Calculations on Ca7Mg2Sb2Te6 (R-3m, rhombohedral) with HSE yield a theoretical band gap of 0.78 eV.
With r²SCAN, we obtain for Ba2FeTiO6 (barium iron titanium oxide) (I4/mmm, tetragonal) a formation energy of -2.78 eV/atom.
With r²SCAN, we obtain for GeOsSe (Pmn2_1, orthorhombic) a bulk modulus B of 153 GPa.
Calculations on Pb7PtCr8O32 (lead platinum chromium oxide) (P1, triclinic) with r²SCAN yield a shear modulus of elasticity of 18 GPa and an elastic modulus (E) of 47 GPa.
Calculations on a helium interstitial defect (He(i)) in BaPd2Pt6HgSi8 (P1, triclinic) with GGA-PBEsol yield a net cell magnetic moment change ΔM for one added He atom of 0.00 μB.
Calculations on Mo2SiO6 (Pbcn) (no spin) with r²SCAN yield an average volume per atom of 9.7 Å3/atom.
Calculations on CaRhO3 (calcium rhodium oxide) (P2_1/m, monoclinic) with r²SCAN yield a formation energy of -1.92 eV/atom.
With r²SCAN, we obtain for KGeTaO5 (Pnna, orthorhombic) a theoretical band gap of 4.45 eV.
Calculations on Mo3SClF23 (P1, triclinic) with optB86b-vdW yield a formation energy of -2.33 eV/atom.
Calculations on the (110) surface of LaBO3 (Pnma) with r²SCAN yield a surface formation energy of 0.95 J/m2.
Calculations on Ba4SiN4 (P-43n) with r2SCAN+rVV10 yield a magnetization M of 0.00 μB per atom.
Calculations on BaZrN2 (barium zirconium nitride) (Pna2_1, orthorhombic) with r²SCAN yield a formation energy of -1.48 eV/atom.
With r²SCAN, we obtain for Pd6GaO8 (Fm-3m) a shear modulus of elasticity of 33 GPa and an elastic modulus (E) of 91 GPa.
Calculations on Nd2YTaN4 (neodymium yttrium tantalum nitride) (C2/c, monoclinic) with r²SCAN (remark: 4f moments left out) yield a magnetization M of 0.00 μB per atom.
With HSE, we obtain for Bi3SbTe6 (R-3m, rhombohedral) a theoretical band gap of 0.76 eV.
With r²SCAN, we obtain for the (001) face of Ce2Ta4C5 (cerium tantalum carbide) (C2/m, monoclinic) a surface formation energy of 1.30 J/m2.